DFT (PBEsol) run on Zr3VC2 in P6_3/mmc, neutral Zr self-interstitial, 36-atom supercell, elemental reference states (remark: not the ground state) finished: E_form = -1.3 eV
DFT (r2SCAN) run on RuNiCu8Al2 in P3m1, neutral Ru on the Cu site (site 8 of 8), 36-atom supercell, elemental reference states finished: E_form = 0.0 eV
DFT (r2SCAN) run on KLaTi2O6 in C2/m, neutral O vacancy (2-fold site), 30-atom cell, from the pure elements finished: E_form = 6.1 eV
DFT (r2SCAN) run on RbH4VO2F4 in C2/c, neutral H interstitial, 24-atom cell, from the pure elements finished: E_form = 1.6 eV
hybrid DFT (HSE06) run on CaFeNiSi2 in I-4m2, neutral Si vacancy, 45-atom cell, from the pure elements (remark: doubtful: it includes the strain energy of another functional's geometry) finished: E_form = -3.0 eV
DFT (PBEsol) run on MgY3N in Pm-3m, neutral vacancy on the N sublattice, 40-atom supercell, elemental reference states finished: E_form = 4.0 eV
hybrid DFT (HSE06) run on Zr2IrNi3Si4 in P-4m2, neutral vacancy on the Ir sublattice, 40-atom supercell, elemental reference states (remark: doubtful: it includes the strain energy of another functional's geometry) finished: E_form = 2.5 eV
DFT (r2SCAN) run on Ca3Au8Sn3 in P-1, neutral vacancy on the Au sublattice (10-fold site), 28-atom supercell, elemental reference states finished: E_form = 0.7 eV
AM05 run on Sc3Ir2In3 in P-62m, neutral Sc-on-Ir antisite, 24-atom cell, from the pure elements (remark: doubtful: it includes the strain energy of another functional's geometry) finished: E_form = 1.6 eV
PET-OMat-S (machine-learned potential) run on Ni2HfGe2 in P4/nmm, neutral vacancy on the Ni sublattice (4-fold site), 40-atom supercell, elemental reference states finished: E_form = 0.8 eV
hybrid DFT (HSE06) run on CaNi4Sb2 in P42/mnm, neutral H interstitial, 28-atom cell, from the pure elements (remark: doubtful: it includes the strain energy of another functional's geometry) finished: E_form = -0.4 eV
r²SCAN+SOC run on Ir3B2 in Fdd2, neutral vacancy on the B sublattice, 30-atom supercell, Ir-rich conditions (remark: doubtful: it includes the strain energy of another functional's geometry) finished: E_form = 1.4 eV
DFT (PBEsol) run on LaAu4ZnAl2 in R-3m, neutral Al vacancy, 32-atom cell, from the pure elements (remark: doubtful) finished: E_form = 1.4 eV
BEEF-vdW run on CaMgIn in P31m, neutral vacancy on the Mg sublattice, 27-atom supercell, elemental reference states (remark: doubtful: it includes the strain energy of another functional's geometry) finished: E_form = 1.2 eV
r²SCAN+D3(BJ)-ATM run on ordered AlP0.2Sb0.8 in I-4, neutral Sb on the Al site (next to 4 Sb), 40-atom supercell, elemental reference states finished: E_form = 2.2 eV
SevenNet-0 (machine-learned potential) run on Sc4RhZnGa2 in R-3m, neutral vacancy on the Zn sublattice, 32-atom supercell, elemental reference states finished: E_form = 1.1 eV
PET-OMat-S (machine-learned potential) run on PdAgCu4Sn2 in Pm, neutral vacancy on the Cu sublattice (site 3 of 4), 32-atom supercell, elemental reference states finished: E_form = 0.3 eV
vdW-DF2 run on ordered Ga0.75Al0.25P in P3m1, neutral vacancy on the Ga sublattice (site 6 of 6), 48-atom supercell, elemental reference states (remark: doubtful: it includes the strain energy of another functional's geometry) finished: E_form = 3.5 eV
DFT (r2SCAN) run on Ti3VGeSi7 in P2, neutral Ti vacancy (next to 10 Si), 36-atom cell, from the pure elements finished: E_form = 4.0 eV
PET-MAD-S 1.6 (machine-learned potential) run on Zn7S2Te5 in R3m, neutral vacancy on the S sublattice (site 2 of 2), 42-atom supercell, elemental reference states finished: E_form = 3.7 eV
optB88-vdW run on Zr2AgZn6 in P6/mmm, neutral Zr on the Zn site, 27-atom supercell, elemental reference states (remark: doubtful: it includes the strain energy of another functional's geometry) finished: E_form = 1.1 eV
hybrid DFT (HSE06) run on PtZn3 in Pm-3m, neutral H interstitial, 32-atom cell, Pt-rich (remark: doubtful: it includes the strain energy of another functional's geometry) finished: E_form = 0.9 eV
hybrid DFT (HSE06) run on SnGeSeTe in P3m1, neutral Ge self-interstitial, 48-atom supercell, elemental reference states (remark: doubtful: it includes the strain energy of another functional's geometry) finished: E_form = 2.6 eV
r²SCAN+SOC run on MoZn3 in Pm-3m, neutral Mo-on-Zn antisite, 32-atom cell, Zn-rich finished: E_form = 1.8 eV
r²SCAN+D3(BJ) run on K2AuBr4 in P4/mmm, neutral vacancy on the Br sublattice, 28-atom supercell, elemental reference states finished: E_form = 1.4 eV
DFT (PBEsol) run on PtSnS in Pca21, neutral Pt vacancy, 24-atom cell, from the pure elements finished: E_form = 2.8 eV
r²SCAN+SOC run on Nb2WTiC4 in R3m, neutral vacancy on the C sublattice (next to 6 Nb), 32-atom supercell, elemental reference states (remark: doubtful: it includes the strain energy of another functional's geometry) finished: E_form = 0.4 eV
PET-OMat-S (machine-learned potential) run on BaBS3 in P1, neutral B vacancy (site 2 of 2), 30-atom cell, from the pure elements finished: E_form = 2.5 eV
SOGGA run on Gd2ZnO4 in C2/m, neutral vacancy on the Zn sublattice, 28-atom supercell, elemental reference states (remark: doubtful: it includes the strain energy of another functional's geometry) finished: E_form = 4.5 eV
PET-MAD-S 1.6 (machine-learned potential) run on Mg2Si in P-62m, neutral vacancy on the Si sublattice (site 1 of 2), 54-atom supercell, Mg-rich conditions finished: E_form = 1.3 eV
DFT (r2SCAN) run on La4CSe3 in P2/c, neutral Se on the C site, 32-atom supercell, elemental reference states finished: E_form = -3.7 eV
DFT (r2SCAN) run on Ca2Pd7GaP3 in I-4m2, neutral vacancy on the Pd sublattice (site 3 of 4), 26-atom supercell, elemental reference states finished: E_form = 1.3 eV